crystal	symmetry	method	calculated HOMO-LUMO energy gap ΔEHL [eV]
Si8Ge5Sn3	P3m1, No. 156	HISS	0.190